DFT results

indium gallium nitride In4Ga3N7 (R3m, rhombohedral), neutral vacant N site (Va(N)) (site 5 of 7), 42 atoms per supercell, pure elements as reference
functional: r2SCAN+rVV10
formation enthalpy: 1.7 eV

Ba2Al4Si3Ge (P-4m2, tetragonal), neutral vacant Si site (Va(Si)) (5-fold site), 30 atoms per supercell, pure elements as reference
functional: hybrid DFT (HSE06)
remark: doubtful: it includes the strain energy of another functional's geometry
formation enthalpy: 2.1 eV

lanthanum platinum germanide La3Pt4Ge4 (Immm, orthorhombic), neutral La interstitial (La(i)), 33 atoms per supercell, pure elements as reference
functional: DFT (r2SCAN)
formation enthalpy: 2.8 eV

barium platinum iridium germanide BaPtIrGe2 (I-4m2, tetragonal), neutral Pt-on-Ir antisite defect (Pt(Ir)), 25 atoms per supercell, pure elements as reference
functional: DFT-PBEsol
formation enthalpy: -0.2 eV

Ca2TiO4 (Fddd), neutral Ca vacancy, 28-atom cell, from the pure elements
functional: DFT (LDA)
remark: doubtful: it includes the strain energy of another functional's geometry
formation enthalpy: 10.1 eV

silver nickel telluride AgNi5Te8 (I-4m2, tetragonal), neutral Ag-on-Ni antisite defect (Ag(Ni)) (4-fold site), 28 atoms per supercell, pure elements as reference
functional: optB86b-vdW
remark: doubtful: it includes the strain energy of another functional's geometry
formation enthalpy: 0.3 eV

intermetallic MoSn5 (I4/mcm, tetragonal), neutral Mo-on-Sn antisite defect (Mo(Sn)) (9-fold site), supercell size: 24 atoms, chemical potential limit: Mo-rich
functional: optB88-vdW
remark: doubtful: it includes the strain energy of another functional's geometry
formation enthalpy: 1.8 eV

intermetallic La8AuZn2 (P-1, triclinic), neutral Au-on-Zn antisite defect (Au(Zn)), 33 atoms per supercell, pure elements as reference
functional: DFT (r2SCAN)
formation enthalpy: -1.1 eV

Sr3VSi2O8 (P-3m1), neutral V-on-Si antisite, 42-atom cell, from the pure elements
functional: BEEF-vdW
remark: doubtful: it includes the strain energy of another functional's geometry
formation enthalpy: 2.1 eV

BaIrRhB2 (I-4m2), neutral Ba interstitial, 25-atom cell, from the pure elements
functional: DFT-PBEsol
formation enthalpy: 3.7 eV

In5AlP3As3 (P1, triclinic), neutral vacant P site (Va(P)) (site 3 of 3), 24 atoms per supercell, pure elements as reference
functional: TM
remark: doubtful: it includes the strain energy of another functional's geometry
formation enthalpy: 2.7 eV

intermetallic Pd7Cu2 (P-31m, trigonal), neutral vacant Cu site (Va(Cu)), supercell size: 27 atoms, chemical potential limit: Pd-rich
functional: PET-OMAD-S (machine-learned potential)
formation enthalpy: 1.4 eV

intermetallic Hf5Sn3 (P63/mcm, hexagonal), neutral interstitial B (B(i)), supercell size: 32 atoms, chemical potential limit: Hf-rich
functional: DFT (LDA)
remark: doubtful: it includes the strain energy of another functional's geometry
formation enthalpy: -2.3 eV

In5Al3PSb7 (Pm), neutral Sb vacancy (site 2 of 7), 32-atom cell, from the pure elements
functional: DFT-PBEsol
formation enthalpy: 2.3 eV

intermetallic Fe3Co4 (I4/mmm, tetragonal), neutral vacant Co site (Va(Co)) (14-fold site), supercell size: 35 atoms, chemical potential limit: Fe-rich
functional: PET-OMat-S (machine-learned potential)
formation enthalpy: 1.4 eV

In5GaTeSe5 (P3m1), neutral H interstitial, 36-atom cell, from the pure elements
functional: BEEF-vdW
remark: doubtful: it includes the strain energy of another functional's geometry
formation enthalpy: 1.9 eV

copper germanide Cu3Ge (P63/mmc, hexagonal), neutral interstitial N (N(i)), supercell size: 24 atoms, chemical potential limit: Cu-rich
functional: MS2
remark: doubtful: it includes the strain energy of another functional's geometry
formation enthalpy: 2.6 eV

intermetallic Ti2CoCu3Al2 (Pm, monoclinic), neutral Co-on-Cu antisite defect (Co(Cu)) (next to 3 Al, 2 Co, 2 Cu and 2 Ti), 32 atoms per supercell, pure elements as reference
functional: DFT (r2SCAN)
formation enthalpy: 0.2 eV

barium iron cobalt phosphide BaFeCoP2 (I-4m2, tetragonal), neutral vacant Ba site (Va(Ba)), 25 atoms per supercell, pure elements as reference
functional: DFT (r2SCAN)
formation enthalpy: 2.5 eV

HgZn3S2Se2 (P3m1, trigonal), neutral Se-on-S antisite defect (Se(S)) (site 2 of 4), 48 atoms per supercell, pure elements as reference
functional: hybrid DFT (HSE06)
remark: doubtful: it includes the strain energy of another functional's geometry
formation enthalpy: 0.2 eV

Cs2ZrO3 (Cmcm), neutral H interstitial, 36-atom cell, from the pure elements
functional: r2SCAN+D3(BJ)
remark: doubtful
formation enthalpy: 2.3 eV

YTi2Pd9 (P4/mmm), neutral Ti-on-Pd antisite (site 2 of 4), 24-atom cell, from the pure elements
functional: hybrid DFT (HSE06)
remark: doubtful: it includes the strain energy of another functional's geometry
formation enthalpy: 1.4 eV

gallium aluminum phosphide GaAl5P6 (P-4m2, tetragonal), neutral Ga-on-Al antisite defect (Ga(Al)) (site 3 of 3), 48 atoms per supercell, pure elements as reference
functional: DFT-PBEsol
formation enthalpy: 0.3 eV

TaSn2Pt2Se10 (P-3m1), neutral Sn-on-Pt antisite, 45-atom cell, from the pure elements
functional: r2SCAN+D3(BJ)-ATM
formation enthalpy: -0.1 eV